Calculated properties

According to GGA-PBE, a (112̄0)-oriented CuPt-ordered InGaAs₂ surface (10.6 Å thick) has a valence band maximum below the vacuum level of 4.89 eV.

According to GGA-PBE, a (111)-oriented L12 Fe₃Pd surface (space group Pm3̄m) (6.5 Å thick) has a total magnetic moment per atom of 2.29 μB per atom.

According to r²SCAN, a (110)-oriented anatase iridium oxide surface (space group I4₁/amd) (5.5 Å thick) has a mean nearest-neighbor separation of 1.864 angstrom, a separation of the film's two opposite outermost atomic planes of 3.645 angstrom and a shortest interatomic distance d_min of 1.852 angstrom.

According to GGA-PBE, a (101̄0)-oriented hexagonal Laves phase CaMg₂ surface (10.8 Å thick) (remark: doubtful: it includes the strain energy of another functional's geometry) has a surface formation energy of 0.65 J m-2.

According to PET-OMat-S (machine-learned potential), ScIn3C3 (space group P-6m2) has a C44 of 11.66 GPa, a Poisson's ratio (Voigt–Reuss–Hill average) of 0.369, a longitudinal sound speed in the polycrystalline material of 4.493 km/s, a S-wave velocity of the polycrystalline material of 2.049 km/s and a Debye characteristic temperature from elastic data of 260.9 K.

According to DFT-LDA, ZrTiS₆ (space group Pm) has a Hill shear modulus of 27.27 GPa, a Young's modulus (Voigt–Reuss–Hill average) of 69.07 GPa and a Poisson's ratio (Voigt–Reuss–Hill average) of 0.266.

At the WC level, Pb4Se3S (space group Pm-3m) shows a Hill shear modulus of 30.84 GPa, a Young's modulus (Voigt–Reuss–Hill average) of 78.24 GPa, an energy relative to the composition-weighted average of PbS and PbSe in their Fm3̄m forms of 10.27 meV atom⁻¹, a Poisson's ratio (Voigt–Reuss–Hill average) of 0.269, a longitudinal sound speed in the polycrystalline material of 3.483 km/s and a S-wave velocity of the polycrystalline material of 1.960 km/s.

At the PET-OMat-S (machine-learned potential) level, the neutral point defect Hᵢ in W₃Mo₂ (space group I4/mmm) (25-atom simulation cell, W-rich chemical potentials) shows a defect formation enthalpy ΔHf of 0.53 eV.

At the GGA-PBEsol level, InGa₅Al₂P₈ (space group I4̄) shows a mh* (harmonic average over directions) of 0.237 m₀ and an energy relative to the composition-weighted average of In₃AlP₄ and Ga₃AlP₄ in their I4̄2m forms of 6.678 meV atom⁻¹.

At the PET-OMAD-S (machine-learned potential) level, Mg₃ZnTeSe₃ (space group Imma) (remark: doubtful: the cell and its end members may not have kept one structure) shows an energy relative to the composition-weighted average of Mg₃ZnTe₄ and Mg₃ZnSe₄ in their Cmmm forms of 26.00 meV atom⁻¹.

At the GGA-PBE level, Li₅NCl₂ (space group P2/m) shows an average bond length from N to its 8 closest atoms of 2.104 angstrom.

At the HSE06@PBE level, ZnCdRh₄O₈ (space group F4̄3m) shows a calculated max. energy gap near EF of 2.403 eV and a calculated highest occupied to lowest unoccupied eigenvalue gap of 2.403 eV.